Simulation summary

Ag2 Ba1 Bi2 in P2_1/m / r2SCAN (remark: doubtful: it includes the strain energy of another functional's geometry) / formation energy: -0.46 eV/atom
ordered WS0.5Te1.5 in P-3m1 / PBEsol (remark: doubtful: it includes the strain energy of another functional's geometry) / formation energy: -0.16 eV/atom
Al4 Pd1 Si1 in R-3m / r2SCAN / formation energy: -0.31 eV/atom
Mg1 Pt2 Sr1 Zn1 in I-4m2 / r2SCAN / formation energy: -0.81 eV/atom
Ca1 S1 Se1 Y1 in R3m / PBEsol / formation energy: -2.06 eV/atom
Sn1 Te3 in P4/nmm / rev-vdW-DF2 (remark: doubtful: it includes the strain energy of another functional's geometry) / formation energy: -0.13 eV/atom
Ta3 W5 in Im-3m / HSE06 / formation energy: -0.09 eV/atom
Ge4 Mo1 Ti1 in F222 / HSE06 (remark: doubtful: it includes the strain energy of another functional's geometry) / formation energy: -0.26 eV/atom
Ni1 Rh1 Ta5 V1 in Pmm2 / AM05 (remark: doubtful: it includes the strain energy of another functional's geometry) / formation energy: -0.18 eV/atom
Hf1 Nb1 S8 Zr2 in C2/m / r2SCAN+D3(BJ) / formation energy: -1.69 eV/atom
Br1 Cl5 Pt1 Tl2 in I4mm / BEEF-vdW (remark: doubtful: it includes the strain energy of another functional's geometry) / formation energy: -0.90 eV/atom
Pb6 S7 Sn1 in R-3 / PBEsol / formation energy: -0.55 eV/atom
Cu4 P8 Si1 Sn3 in C2 / PBEsol / formation energy: -0.04 eV/atom
Hf3S3Se2Te in R3, sheet, 1 layer / r2SCAN+D3(BJ) / formation energy: -1.54 eV/atom
B8P2As2BiSb3 in Pm / PET-OMAD-S (machine-learned potential) / formation energy: 0.24 eV/atom
Au1 In6 Ni2 Pd1 in Pm / PET-OMat-S (machine-learned potential) / formation energy: -0.21 eV/atom
Ge2 La3 Ni3 in Cmcm / r2SCAN+rVV10 / formation energy: -0.57 eV/atom
In4 Pd1 Pt3 in Im-3m / HSE06 / formation energy: -0.61 eV/atom
FePt3Ga in C2/c / r2SCAN+rVV10 (remark: doubtful: it includes the strain energy of another functional's geometry) / formation energy: -0.44 eV/atom
N1 Ta1 W1 in P31m / r2SCAN+D3(BJ)-ATM / formation energy: -0.58 eV/atom
Os1 P12 Ru2 in P1 / LDA (remark: doubtful: it includes the strain energy of another functional's geometry) / formation energy: -0.51 eV/atom
Al3As2Sb in P63mc / HSE06 / formation energy: -0.47 eV/atom
Re1 Se1 Te1 in F-43m / r2SCAN+rVV10 / formation energy: -0.31 eV/atom
Hf4 S1 Te9 Zr1 in Cm / r2SCAN+D3(BJ) / formation energy: -1.08 eV/atom